formula & symmetry & system & theory & result \\
\hline
(11-20)-oriented BiLa₃S₂ surface & P-3m1, #164 & 6.4 Å thick film & r²SCAN & DOS near EF (about ±0.2 eV) 0.445 states/eV per atom \\
(110)-oriented V₃C surface & Cmcm, #63 & 8.4 Å thick film & LDA & work function 4.0 eV \\
Ga₄InAs₂Sb₃ & I-4m2, #119 & - & r²SCAN & mean atomic volume 28 Å³ per atom \\
(10-10)-oriented delafossite CuYO₂ surface & R-3m, #166 & 7.1 Å thick film & PET-MAD-S 1.6 (machine-learned potential) & surface energy γ 2.2 J m-2 \\